Relaxed structures from a DFT study of a neutral In atom on Si's site in clean Si(001)-2×1, strained by −3.0% in its plane

They can include metastable forms and reference structures, such as a clean host or a free molecule. Learned potentials proposed many of the starting structures, and made any amorphous part.

A slab (H32InSi223, net moment 1 μB), relaxed in r2SCAN+rVV10 with the first 64 atoms held:
256
Lattice="14.9135 0 0 0 14.9135 0 0 0 32.5" pbc="T T F"
H 1.111 1.864 6
H 2.618 1.864 6
H 4.839 1.864 6
H 6.346 1.864 6
H 8.568 1.864 6
H 10.074 1.864 6
H 12.296 1.864 6
H 13.803 1.864 6
H 1.111 5.593 6
H 2.618 5.593 6
H 4.839 5.593 6
H 6.346 5.593 6
H 8.568 5.593 6
H 10.074 5.593 6
H 12.296 5.593 6
H 13.803 5.593 6
H 1.111 9.321 6
H 2.618 9.321 6
H 4.839 9.321 6
H 6.346 9.321 6
H 8.568 9.321 6
H 10.074 9.321 6
H 12.296 9.321 6
H 13.803 9.321 6
H 1.111 13.049 6
H 2.618 13.049 6
H 4.839 13.049 6
H 6.346 13.049 6
H 8.568 13.049 6
H 10.074 13.049 6
H 12.296 13.049 6
H 13.803 13.049 6
Si 0 1.864 6.993
Si 3.728 1.864 6.993
Si 7.457 1.864 6.993
Si 11.185 1.864 6.993
Si 0 5.593 6.993
Si 3.728 5.593 6.993
Si 7.457 5.593 6.993
Si 11.185 5.593 6.993
Si 0 9.321 6.993
Si 3.728 9.321 6.993
Si 7.457 9.321 6.993
Si 11.185 9.321 6.993
Si 0 13.049 6.993
Si 3.728 13.049 6.993
Si 7.457 13.049 6.993
Si 11.185 13.049 6.993
Si 0 0 8.38
Si 3.728 0 8.38
Si 7.457 0 8.38
Si 11.185 0 8.38
Si 0 3.728 8.38
Si 3.728 3.728 8.38
Si 7.457 3.728 8.38
Si 11.185 3.728 8.38
Si 0 7.457 8.38
Si 3.728 7.457 8.38
Si 7.457 7.457 8.38
Si 11.185 7.457 8.38
Si 0 11.185 8.38
Si 3.728 11.185 8.38
Si 7.457 11.185 8.38
Si 11.185 11.185 8.38
Si 5.593 -0.001 9.773
Si 1.864 3.728 9.764
Si 5.593 3.728 9.772
Si 9.321 3.726 9.765
Si 13.051 3.726 9.772
Si 1.863 7.459 9.764
Si 5.592 7.459 9.772
Si 9.321 7.457 9.765
Si 13.05 7.456 9.772
Si 1.861 11.194 9.761
Si 5.593 11.188 9.772
Si 9.32 11.186 9.766
Si 13.051 11.188 9.77
Si 1.862 14.91 9.763
Si 9.32 14.911 9.765
Si 13.052 14.905 9.768
Si 1.861 1.859 11.144
Si 1.862 5.593 11.149
Si 9.322 5.591 11.149
Si 1.851 9.332 11.138
Si 5.594 1.863 11.165
Si 9.323 1.861 11.15
Si 13.064 1.853 11.153
Si 5.591 5.594 11.163
Si 13.053 5.591 11.163
Si 5.59 9.325 11.163
Si 9.319 9.322 11.151
Si 13.055 9.326 11.158
Si 9.319 13.049 11.156
Si 13.047 13.047 11.171
Si 1.865 13.052 11.157
Si 5.592 13.051 11.169
Si 11.195 1.842 12.525
Si 3.714 1.858 12.536
Si 7.467 1.864 12.549
Si 3.718 5.596 12.545
Si 7.464 5.592 12.544
Si 11.181 5.588 12.543
Si 3.703 9.345 12.526
Si 7.462 9.32 12.548
Si 11.185 9.33 12.534
Si 0.012 1.861 12.551
Si 0.009 5.591 12.552
Si 0.006 9.32 12.551
Si 0.007 13.048 12.553
Si 7.463 13.05 12.555
Si 11.174 13.045 12.557
Si 3.721 13.057 12.556
Si 3.723 0.009 13.947
Si 7.474 0.003 13.947
Si 0.019 3.726 13.942
Si 3.705 3.719 13.92
Si 7.472 3.73 13.937
Si 11.197 3.7 13.903
Si 0.014 7.455 13.944
Si 3.689 7.486 13.902
Si 7.469 7.454 13.937
Si 11.185 7.468 13.914
Si 0.006 11.184 13.944
Si 3.706 11.191 13.944
Si 7.461 11.182 13.945
Si 11.161 11.178 13.947
Si 0.02 14.912 13.944
Si 11.176 14.911 13.945
Si 5.6 0.016 15.318
Si 5.578 3.727 15.281
Si 9.358 3.696 15.308
Si 13.052 3.723 15.302
Si 13.048 7.449 15.305
Si 5.557 7.489 15.255
Si 9.343 7.458 15.327
Si 5.583 11.191 15.311
Si 13.04 11.18 15.309
Si 13.056 14.909 15.308
Si 1.872 0.003 15.363
Si 9.324 -0.001 15.366
Si 1.869 3.733 15.362
Si 1.868 7.457 15.361
Si 1.855 11.188 15.363
Si 9.306 11.171 15.367
Si 5.475 5.624 16.58
Si 5.599 1.888 16.7
Si 13.056 1.861 16.686
Si 9.441 5.565 16.65
Si 13.072 5.584 16.69
Si 5.574 9.32 16.686
Si 13.04 9.313 16.686
Si 13.047 13.045 16.691
Si 5.59 13.058 16.694
Si 1.871 1.869 16.764
Si 9.324 1.87 16.766
Si 1.86 5.596 16.77
Si 1.856 9.322 16.762
Si 9.307 9.297 16.766
Si 9.316 13.042 16.765
Si 1.863 13.053 16.765
Si 3.77 1.874 18.122
Si 7.426 1.867 18.131
Si 11.228 1.858 18.112
Si 14.882 1.866 18.116
Si 3.758 5.597 18.119
In 7.431 5.582 18.136
Si 11.247 5.574 18.105
Si 14.883 5.596 18.125
Si 3.754 9.326 18.121
Si 7.398 9.313 18.116
Si 11.211 9.31 18.112
Si 14.867 9.317 18.114
Si 11.217 13.038 18.117
Si 3.763 13.05 18.123
Si 7.417 13.052 18.123
Si 14.874 13.055 18.121
Si 3.764 0.007 19.507
Si 7.372 -0.001 19.525
Si 14.833 0.008 19.514
Si 3.833 3.734 19.518
Si 11.274 3.716 19.51
Si 14.891 3.728 19.51
Si 11.195 7.441 19.494
Si 3.756 7.462 19.512
Si 14.821 7.461 19.517
Si 3.799 11.186 19.518
Si 7.403 11.181 19.506
Si 11.253 11.171 19.507
Si 14.87 11.182 19.5
Si 11.216 14.908 19.5
Si 7.456 3.599 19.684
Si 7.319 7.586 19.667
Si 1.843 0.008 20.789
Si 1.904 3.73 20.79
Si 9.295 7.443 20.815
Si 1.832 7.464 20.793
Si 9.327 11.142 20.778
Si 1.874 11.183 20.789
Si 9.301 14.899 20.791
Si 9.407 3.657 20.869
Si 5.552 0.008 21.02
Si 13.011 0.004 21.001
Si 13.088 3.727 21.005
Si 12.993 7.456 21
Si 5.609 11.182 21.018
Si 13.07 11.181 20.997
Si 5.608 3.705 21.07
Si 5.499 7.498 21.087
Si 9.3 13.014 22.128
Si 1.85 13.052 22.148
Si 9.367 1.795 22.246
Si 1.878 1.867 22.169
Si 1.865 5.596 22.156
Si 9.319 5.567 22.175
Si 1.858 9.326 22.173
Si 9.328 9.305 22.196
Si 13.051 1.865 22.437
Si 13.042 5.594 22.427
Si 13.033 9.322 22.43
Si 13.033 13.049 22.413
Si 5.576 13.051 22.442
Si 5.571 1.848 22.492
Si 5.584 5.596 22.468
Si 5.549 9.355 22.502
Si 0.096 1.738 23.718
Si 3.617 5.493 23.741
Si 11.092 5.5 23.73
Si 0.088 5.705 23.71
Si 7.553 5.697 23.742
Si 0.074 9.195 23.722
Si 7.539 9.194 23.744
Si 3.606 12.946 23.723
Si 11.063 12.953 23.677
Si 0.073 13.162 23.699
Si 7.549 13.158 23.709
Si 7.548 1.721 23.757
Si 3.62 1.983 23.774
Si 11.15 1.989 23.815
Si 3.597 9.479 23.78
Si 11.1 9.47 23.754
Si 2.694 0.005 24.489
Si 10.205 0.024 24.491
Si 0.979 3.724 24.475
Si 8.453 3.711 24.486
Si 2.709 7.477 24.49
Si 10.201 7.485 24.49
Si 0.958 11.184 24.474
Si 8.454 11.18 24.47
Si 3.169 3.749 25.281
Si 10.651 3.766 25.279
Si 0.504 7.448 25.256
Si 7.999 7.449 25.276
Si 3.142 11.228 25.295
Si 10.654 11.236 25.261
Si 0.491 14.898 25.255
Si 7.994 14.88 25.282

A slab (H32InSi223, net moment 1 μB), relaxed in r2SCAN+rVV10 with the first 64 atoms held:
256
Lattice="14.9135 0 0 0 14.9135 0 0 0 32.5" pbc="T T F"
H 1.111 1.864 6
H 2.618 1.864 6
H 4.839 1.864 6
H 6.346 1.864 6
H 8.568 1.864 6
H 10.074 1.864 6
H 12.296 1.864 6
H 13.803 1.864 6
H 1.111 5.593 6
H 2.618 5.593 6
H 4.839 5.593 6
H 6.346 5.593 6
H 8.568 5.593 6
H 10.074 5.593 6
H 12.296 5.593 6
H 13.803 5.593 6
H 1.111 9.321 6
H 2.618 9.321 6
H 4.839 9.321 6
H 6.346 9.321 6
H 8.568 9.321 6
H 10.074 9.321 6
H 12.296 9.321 6
H 13.803 9.321 6
H 1.111 13.049 6
H 2.618 13.049 6
H 4.839 13.049 6
H 6.346 13.049 6
H 8.568 13.049 6
H 10.074 13.049 6
H 12.296 13.049 6
H 13.803 13.049 6
Si 0 1.864 6.993
Si 3.728 1.864 6.993
Si 7.457 1.864 6.993
Si 11.185 1.864 6.993
Si 0 5.593 6.993
Si 3.728 5.593 6.993
Si 7.457 5.593 6.993
Si 11.185 5.593 6.993
Si 0 9.321 6.993
Si 3.728 9.321 6.993
Si 7.457 9.321 6.993
Si 11.185 9.321 6.993
Si 0 13.049 6.993
Si 3.728 13.049 6.993
Si 7.457 13.049 6.993
Si 11.185 13.049 6.993
Si 0 0 8.38
Si 3.728 0 8.38
Si 7.457 0 8.38
Si 11.185 0 8.38
Si 0 3.728 8.38
Si 3.728 3.728 8.38
Si 7.457 3.728 8.38
Si 11.185 3.728 8.38
Si 0 7.457 8.38
Si 3.728 7.457 8.38
Si 7.457 7.457 8.38
Si 11.185 7.457 8.38
Si 0 11.185 8.38
Si 3.728 11.185 8.38
Si 7.457 11.185 8.38
Si 11.185 11.185 8.38
Si 9.334 3.703 9.747
Si 1.864 0.003 9.768
Si 5.593 0.006 9.777
Si 13.049 -0.001 9.776
Si 1.865 3.734 9.77
Si 5.585 3.722 9.762
Si 13.049 3.729 9.777
Si 1.864 7.459 9.77
Si 5.591 7.461 9.77
Si 9.322 7.452 9.763
Si 13.049 7.456 9.778
Si 1.864 11.186 9.769
Si 5.58 11.21 9.755
Si 9.329 11.191 9.755
Si 13.048 11.181 9.778
Si 9.321 14.907 9.77
Si 5.582 5.583 11.148
Si 9.358 5.56 11.118
Si 9.33 9.329 11.136
Si 5.555 9.352 11.133
Si 1.866 1.868 11.157
Si 5.595 1.87 11.177
Si 9.324 1.858 11.163
Si 13.052 1.863 11.17
Si 1.873 5.597 11.163
Si 13.053 5.593 11.175
Si 1.857 9.323 11.16
Si 13.038 9.317 11.177
Si 9.319 13.043 11.164
Si 13.048 13.047 11.17
Si 1.862 13.052 11.156
Si 5.591 13.055 11.177
Si 7.489 5.486 12.433
Si 7.437 9.429 12.436
Si 0.011 1.865 12.557
Si 3.721 1.872 12.558
Si 7.468 1.857 12.562
Si 11.182 1.861 12.558
Si 0.014 5.595 12.559
Si 3.731 5.604 12.565
Si 11.181 5.59 12.564
Si 0.001 9.32 12.56
Si 3.712 9.328 12.562
Si 11.164 9.311 12.568
Si 0.006 13.05 12.557
Si 11.178 13.044 12.559
Si 3.716 13.056 12.558
Si 7.462 13.055 12.563
Si 0.019 0.001 13.95
Si 0.015 3.73 13.95
Si 0.005 11.185 13.95
Si 11.178 14.91 13.95
Si 3.718 0.007 13.95
Si 7.476 -0.001 13.965
Si 3.715 3.737 13.951
Si 7.476 3.729 13.952
Si 11.176 3.724 13.952
Si 11.194 7.449 13.967
Si 0.018 7.457 13.953
Si 3.696 7.468 13.962
In 7.49 7.453 13.994
Si 3.703 11.193 13.952
Si 7.458 11.184 13.956
Si 11.165 11.18 13.952
Si 5.594 0.01 15.32
Si 13.056 -0.001 15.317
Si 13.052 3.727 15.319
Si 5.593 3.752 15.313
Si 13.069 7.454 15.32
Si 5.578 11.186 15.319
Si 13.042 11.183 15.318
Si 1.87 0.005 15.37
Si 1.863 3.734 15.37
Si 9.327 3.732 15.372
Si 1.854 7.463 15.374
Si 5.466 7.492 15.437
Si 1.853 11.189 15.371
Si 9.314 11.165 15.369
Si 9.333 14.907 15.374
Si 9.466 7.43 15.51
Si 5.596 1.882 16.696
Si 13.054 1.863 16.7
Si 5.577 5.593 16.734
Si 13.055 5.589 16.704
Si 13.043 9.32 16.703
Si 13.049 13.048 16.699
Si 5.59 13.054 16.7
Si 1.867 1.87 16.772
Si 9.327 1.863 16.773
Si 1.873 5.596 16.776
Si 9.371 5.554 16.836
Si 1.86 9.328 16.778
Si 9.345 9.33 16.817
Si 5.548 9.36 16.758
Si 9.321 13.036 16.771
Si 1.862 13.054 16.773
Si 3.768 1.876 18.127
Si 7.424 1.868 18.124
Si 11.229 1.863 18.132
Si 14.88 1.864 18.129
Si 7.428 5.598 18.133
Si 14.884 5.595 18.131
Si 7.416 9.321 18.134
Si 14.871 9.324 18.131
Si 11.223 13.04 18.129
Si 3.762 13.053 18.13
Si 7.42 13.051 18.125
Si 14.875 13.055 18.129
Si 3.757 5.58 18.16
Si 11.261 5.555 18.178
Si 11.239 9.34 18.164
Si 3.734 9.359 18.177
Si 3.763 0.008 19.513
Si 7.377 0.003 19.519
Si 14.833 0.003 19.525
Si 3.803 3.72 19.547
Si 7.428 3.731 19.519
Si 14.884 3.728 19.52
Si 3.76 7.464 19.524
Si 7.378 7.459 19.531
Si 11.228 7.453 19.525
Si 14.834 7.459 19.524
Si 7.421 11.188 19.519
Si 14.876 11.19 19.52
Si 11.223 14.909 19.515
Si 11.294 3.701 19.561
Si 3.79 11.214 19.559
Si 11.282 11.198 19.552
Si 1.843 0.006 20.8
Si 9.3 0 20.795
Si 1.881 3.725 20.816
Si 9.35 3.726 20.803
Si 1.839 7.462 20.806
Si 9.303 7.456 20.801
Si 1.869 11.204 20.823
Si 9.343 11.189 20.802
Si 5.561 0.003 21.013
Si 13.019 -0.001 21.021
Si 5.632 3.729 21.022
Si 13.105 3.715 21.045
Si 5.56 7.46 21.021
Si 13.022 7.456 21.026
Si 5.627 11.193 21.023
Si 13.095 11.195 21.039
Si 1.86 1.861 22.183
Si 9.323 1.862 22.17
Si 1.863 5.597 22.175
Si 9.325 5.592 22.171
Si 1.861 9.327 22.176
Si 9.323 9.322 22.168
Si 1.853 13.066 22.186
Si 9.32 13.053 22.171
Si 5.597 1.864 22.446
Si 5.596 5.595 22.445
Si 5.594 9.325 22.446
Si 5.595 13.057 22.447
Si 13.063 1.852 22.465
Si 13.057 5.592 22.453
Si 13.056 9.321 22.452
Si 13.058 13.059 22.461
Si 7.554 1.744 23.734
Si 3.64 1.985 23.734
Si 11.094 1.98 23.734
Si 3.638 5.479 23.732
Si 11.095 5.475 23.735
Si 0.098 5.712 23.744
Si 7.553 5.713 23.733
Si 0.096 9.203 23.745
Si 7.553 9.205 23.731
Si 3.636 9.445 23.733
Si 11.092 9.44 23.731
Si 3.637 12.94 23.734
Si 11.091 12.935 23.733
Si 7.551 13.174 23.736
Si 0.101 1.734 23.759
Si 0.095 13.18 23.76
Si 2.74 0.006 24.492
Si 10.187 0.001 24.483
Si 0.999 3.726 24.486
Si 8.453 3.729 24.477
Si 2.738 7.461 24.481
Si 10.192 7.457 24.478
Si 0.995 11.189 24.487
Si 8.452 11.188 24.477
Si 0.547 0.002 25.307
Si 7.989 0.003 25.277
Si 3.201 3.732 25.268
Si 10.652 3.727 25.268
Si 0.542 7.457 25.28
Si 7.993 7.459 25.269
Si 3.197 11.191 25.268
Si 10.651 11.187 25.267

A slab (H32InSi223, net moment 1 μB), relaxed in r2SCAN+rVV10 with the first 64 atoms held:
256
Lattice="14.9135 0 0 0 14.9135 0 0 0 32.5" pbc="T T F"
H 1.111 1.864 6
H 2.618 1.864 6
H 4.839 1.864 6
H 6.346 1.864 6
H 8.568 1.864 6
H 10.074 1.864 6
H 12.296 1.864 6
H 13.803 1.864 6
H 1.111 5.593 6
H 2.618 5.593 6
H 4.839 5.593 6
H 6.346 5.593 6
H 8.568 5.593 6
H 10.074 5.593 6
H 12.296 5.593 6
H 13.803 5.593 6
H 1.111 9.321 6
H 2.618 9.321 6
H 4.839 9.321 6
H 6.346 9.321 6
H 8.568 9.321 6
H 10.074 9.321 6
H 12.296 9.321 6
H 13.803 9.321 6
H 1.111 13.049 6
H 2.618 13.049 6
H 4.839 13.049 6
H 6.346 13.049 6
H 8.568 13.049 6
H 10.074 13.049 6
H 12.296 13.049 6
H 13.803 13.049 6
Si 0 1.864 6.993
Si 3.728 1.864 6.993
Si 7.457 1.864 6.993
Si 11.185 1.864 6.993
Si 0 5.593 6.993
Si 3.728 5.593 6.993
Si 7.457 5.593 6.993
Si 11.185 5.593 6.993
Si 0 9.321 6.993
Si 3.728 9.321 6.993
Si 7.457 9.321 6.993
Si 11.185 9.321 6.993
Si 0 13.049 6.993
Si 3.728 13.049 6.993
Si 7.457 13.049 6.993
Si 11.185 13.049 6.993
Si 0 0 8.38
Si 3.728 0 8.38
Si 7.457 0 8.38
Si 11.185 0 8.38
Si 0 3.728 8.38
Si 3.728 3.728 8.38
Si 7.457 3.728 8.38
Si 11.185 3.728 8.38
Si 0 7.457 8.38
Si 3.728 7.457 8.38
Si 7.457 7.457 8.38
Si 11.185 7.457 8.38
Si 0 11.185 8.38
Si 3.728 11.185 8.38
Si 7.457 11.185 8.38
Si 11.185 11.185 8.38
Si 1.864 -0.001 9.765
Si 5.593 0 9.771
Si 9.321 -0.001 9.765
Si 13.049 0.001 9.77
Si 1.864 3.729 9.765
Si 5.592 3.729 9.771
Si 9.321 3.729 9.765
Si 13.049 3.728 9.771
Si 1.864 7.456 9.765
Si 5.593 7.456 9.771
Si 9.321 7.456 9.765
Si 13.05 7.457 9.771
Si 1.864 11.187 9.765
Si 5.592 11.186 9.771
Si 9.321 11.187 9.765
Si 13.049 11.184 9.77
Si 1.864 1.864 11.149
Si 9.322 1.864 11.149
Si 1.863 9.322 11.149
Si 9.321 9.322 11.149
Si 5.593 1.864 11.161
Si 13.049 1.864 11.163
Si 1.863 5.593 11.152
Si 5.593 5.593 11.163
Si 9.322 5.592 11.152
Si 13.049 5.593 11.162
Si 5.593 9.321 11.161
Si 13.049 9.321 11.163
Si 1.863 13.05 11.155
Si 5.593 13.049 11.163
Si 9.322 13.049 11.154
Si 13.049 13.049 11.158
Si 0.008 1.863 12.544
Si 3.721 1.864 12.542
Si 7.464 1.864 12.542
Si 11.178 1.864 12.545
Si 0.006 5.592 12.547
Si 3.721 5.594 12.546
Si 7.464 5.592 12.546
Si 11.179 5.593 12.547
Si 0.007 9.322 12.545
Si 3.721 9.322 12.542
Si 7.464 9.321 12.543
Si 11.177 9.322 12.545
Si 0.001 13.049 12.545
Si 7.462 13.048 12.548
Si 11.184 13.05 12.545
Si 3.723 13.051 12.548
Si 0.005 0 13.934
Si 3.714 0.004 13.937
Si 7.464 0.002 13.935
Si 11.174 0 13.935
Si 0.014 3.726 13.935
Si 3.719 3.727 13.933
Si 7.474 3.725 13.934
Si 11.179 3.728 13.935
Si 0.006 7.458 13.935
Si 3.711 7.46 13.934
Si 7.467 7.458 13.933
Si 11.171 7.459 13.935
Si 0.011 11.186 13.935
Si 3.721 11.183 13.935
Si 7.471 11.182 13.937
Si 11.181 11.185 13.934
Si 5.59 0.005 15.305
Si 13.046 0.011 15.308
Si 1.867 3.726 15.346
Si 5.596 3.723 15.297
Si 9.328 3.726 15.346
Si 13.054 3.726 15.304
Si 1.858 7.46 15.346
Si 5.589 7.461 15.296
Si 9.318 7.459 15.346
Si 13.045 7.459 15.304
Si 1.867 11.191 15.343
Si 5.596 11.179 15.305
Si 9.328 11.19 15.344
Si 13.053 11.174 15.308
Si 1.857 14.91 15.344
Si 9.318 14.908 15.343
Si 1.854 1.859 16.741
Si 5.594 1.869 16.695
Si 9.332 1.857 16.74
Si 13.048 1.873 16.702
Si 1.862 5.593 16.741
Si 5.592 5.592 16.67
Si 9.323 5.593 16.741
Si 13.049 5.593 16.679
Si 1.853 9.329 16.74
Si 5.593 9.315 16.695
Si 9.331 9.327 16.741
Si 13.051 9.312 16.702
Si 1.875 13.05 16.749
Si 5.592 13.049 16.681
Si 9.311 13.05 16.75
Si 13.05 13.05 16.67
Si 3.746 1.852 18.098
Si 7.443 1.86 18.098
Si 11.211 1.87 18.124
Si 14.885 1.879 18.121
Si 3.762 5.591 18.089
Si 7.422 5.593 18.088
Si 11.218 5.591 18.1
Si 14.881 5.595 18.1
Si 3.743 9.325 18.096
Si 7.44 9.333 18.098
Si 11.213 9.308 18.121
Si 14.887 9.317 18.124
Si 7.411 13.048 18.113
Si 14.882 13.047 18.087
Si 3.773 13.051 18.114
Si 11.217 13.054 18.087
Si 3.809 0.001 19.515
Si 7.415 0.003 19.504
Si 3.737 3.724 19.478
Si 7.408 3.73 19.484
Si 11.199 3.745 19.509
Si 14.849 3.752 19.513
Si 11.25 7.435 19.513
Si 14.899 7.442 19.509
Si 3.776 7.455 19.484
Si 7.447 7.459 19.477
Si 3.77 11.18 19.503
Si 7.376 11.185 19.515
Si 11.218 11.197 19.476
Si 14.846 11.198 19.493
Si 11.253 14.902 19.494
Si 14.882 14.904 19.476
Si 1.848 3.762 20.813
Si 9.29 3.778 20.824
Si 1.895 7.406 20.825
Si 9.336 7.417 20.813
Si 1.85 11.186 20.781
Si 9.308 11.201 20.772
Si 1.877 14.896 20.773
Si 9.336 14.908 20.783
Si 5.567 3.669 20.89
Si 5.617 7.515 20.89
Si 5.623 0.017 21.017
Si 13.016 3.739 20.981
Si 13.082 7.45 20.981
Si 5.562 11.168 21.017
Si 13.019 11.206 20.963
Si 13.08 14.897 20.964
Si 1.855 1.859 22.11
Si 9.316 1.873 22.123
Si 1.867 9.309 22.127
Si 9.328 9.322 22.104
Si 1.868 13.044 22.167
Si 9.321 13.049 22.173
Si 1.863 5.576 22.28
Si 9.324 5.605 22.285
Si 13.05 1.85 22.362
Si 13.049 5.595 22.421
Si 13.05 9.341 22.362
Si 5.593 13.049 22.447
Si 13.05 13.052 22.416
Si 5.593 1.905 22.459
Si 5.591 9.279 22.459
In 5.594 5.593 22.626
Si 11.101 1.796 23.638
Si 11.103 9.267 23.645
Si 0.081 9.402 23.644
Si 0.077 1.932 23.654
Si 3.584 1.863 23.684
Si 7.587 1.949 23.718
Si 3.598 9.233 23.72
Si 7.602 9.319 23.681
Si 0.082 12.89 23.724
Si 7.544 12.861 23.743
Si 3.642 13.235 23.74
Si 11.109 13.22 23.731
Si 0.03 5.417 23.76
Si 11.159 5.779 23.765
Si 7.678 5.369 24.019
Si 3.507 5.813 24.015
Si 2.718 11.245 24.436
Si 10.194 11.234 24.44
Si 0.988 14.878 24.442
Si 8.469 14.852 24.435
Si 10.286 3.773 24.499
Si 0.896 7.425 24.501
Si 2.593 3.794 24.553
Si 8.593 7.389 24.551
Si 3.183 0.095 25.235
Si 10.662 0.076 25.223
Si 0.523 11.124 25.225
Si 8.002 11.086 25.236
Si 0.382 3.631 25.27
Si 10.802 7.57 25.267
Si 8.161 3.553 25.411
Si 3.023 7.628 25.409
